Q: What does hybrid DFT (HSE06) give for ordered Hf0.5Zr0.5Ag4 (C2/m) (+3.6% uniaxial strain along [100])?
A: The density of states within about 0.2 eV of the Fermi level is 0.370 states/eV per atom and the uniaxial stress, positive in tension is 2.114 GPa.